formula, symmetry, case, theory, result
PtSi2Ti, Pmn2_1, -, PBE, lattice constant a 4.045 Å; lattice constant b 5.654 Å; lattice constant c 5.112 Å; density 8.495 g/cm³; mean distance to the nearest neighbour 2.564 Å; shortest distance between two atoms 2.541 Å
AgIn, P-6m2, "(11-20) surface, 9.7 Å film", r²SCAN, density of states within about 0.2 eV of the Fermi level 0.358 states/eV per atom
Ga6P5As, P3m1, "neutral As-on-P antisite (site 2 of 5), 36-atom cell", LDA, computed widest gap near the Fermi level 1.291 eV; computed gap between filled and empty levels 1.291 eV
In2N4ScY, R-3m, -, LDA, hole mass (harmonic mean over directions) 0.591 m_e